First-principles data

detailed balance with unit sticking on rev-vdW-DF2 gives Al(CH2CHCH2)(CH3CH(CH2)CH3)2(ads) on Al-terminated Ni2Al3(10-11) (remark: this method missed its lab check on binding energies; some starts fell apart, so it may be short-lived) a common logarithm of the desorption rate coefficient k_des in s⁻¹ at 200 °C of -6.4, a common logarithm of the desorption rate coefficient k_des in s⁻¹ at 300 °C of -1.9 and a common logarithm of the desorption rate coefficient k_des in s⁻¹ at 400 °C of 1.3.
detailed balance with unit sticking on rev-vdW-DF2 predicts that AlH2(iPr-amd) adsorbed on Al-terminated NiAl(100) (iPr-amd: N,N'-diisopropylacetamidinate) (remark: this method missed its lab check on binding energies; some starts fell apart, so it may be short-lived) has a common logarithm of the desorption rate coefficient k_des in s⁻¹ at 200 °C of -11.4, a common logarithm of the desorption rate coefficient k_des in s⁻¹ at 300 °C of -5.7 and a common logarithm of the desorption rate coefficient k_des in s⁻¹ at 400 °C of -1.8.
detailed balance with unit sticking on optB88-vdW//rev-vdW-DF2 gives I2 at Al-terminated ZrAl3(110) (D0₂₃ phase) (remark: the same calculation in rev-vdW-DF2 missed its lab check on binding energies; some starts fell apart, so it may be short-lived) a common logarithm of the desorption rate coefficient k_des in s⁻¹ at 200 °C of -0.9, a common logarithm of the desorption rate coefficient k_des in s⁻¹ at 300 °C of 1.9 and a common logarithm of the desorption rate coefficient k_des in s⁻¹ at 400 °C of 3.8.
detailed balance with unit sticking on optB88-vdW//rev-vdW-DF2 gives Cu(P(CH3)3)Cp adsorbed on Al/Cu-terminated η2-CuAl(001) (axes b < c < a) (remark: the same calculation in rev-vdW-DF2 missed its lab check on binding energies) a common logarithm of the desorption rate coefficient k_des in s⁻¹ at 200 °C of -3.1, a common logarithm of the desorption rate coefficient k_des in s⁻¹ at 300 °C of 0.6 and a common logarithm of the desorption rate coefficient k_des in s⁻¹ at 400 °C of 3.1.
detailed balance with unit sticking on optB88-vdW//rev-vdW-DF2 gives Ru(chd)(CO)3 adsorbed on Ru/Si-terminated CsCl-type RuSi(110) (chd: 1,3-cyclohexadiene) (remark: the same calculation in rev-vdW-DF2 missed its lab check on binding energies) a common logarithm of the desorption rate coefficient k_des in s⁻¹ at 200 °C of 0.1, a common logarithm of the desorption rate coefficient k_des in s⁻¹ at 300 °C of 3.4 and a common logarithm of the desorption rate coefficient k_des in s⁻¹ at 400 °C of 5.6.
detailed balance with unit sticking on rev-vdW-DF2 predicts that Al(CH3)I2 adsorbed on Al/Cu-terminated θ-CuAl2(101) (remark: this method missed its lab check on binding energies; some starts fell apart, so it may be short-lived) has a common logarithm of the desorption rate coefficient k_des in s⁻¹ at 200 °C of 0.2, a common logarithm of the desorption rate coefficient k_des in s⁻¹ at 300 °C of 3.1 and a common logarithm of the desorption rate coefficient k_des in s⁻¹ at 400 °C of 5.2.
detailed balance with unit sticking on r2SCAN+rVV10//rev-vdW-DF2 predicts that CH3NH2 on Si/Ti-terminated Ti5Si3(0001) (remark: the same calculation in rev-vdW-DF2 missed its lab check on binding energies; run without spin, with rev-vdW-DF2's change with spin added; the program warned about an electronic state) has a common logarithm of the desorption rate coefficient k_des in s⁻¹ at 200 °C of 1.1, a common logarithm of the desorption rate coefficient k_des in s⁻¹ at 300 °C of 3.7 and a common logarithm of the desorption rate coefficient k_des in s⁻¹ at 400 °C of 5.6.
detailed balance with unit sticking on optB88-vdW//rev-vdW-DF2 predicts that BH2N(C(CH3)(NCH3))(CH3) adsorbed on the Ni(111) surface (remark: the same calculation in rev-vdW-DF2 missed its lab check on binding energies; a lower, chelated state may have been missed) has a common logarithm of the desorption rate coefficient k_des in s⁻¹ at 300 °C of -0.4 and a common logarithm of the desorption rate coefficient k_des in s⁻¹ at 400 °C of 2.5.